First-principles data

1. hexagonal Zr-Bi compound Zr5Bi3 [P6_3/mcm, No. 193], face: (0 0 1): r²SCAN+rVV10, with faces that a learned potential relaxed and DFT didn't energy of formation of a 5 nm nanocrystal based on surface slabs optimised with an ML potential instead of DFT -0.213 eV per atom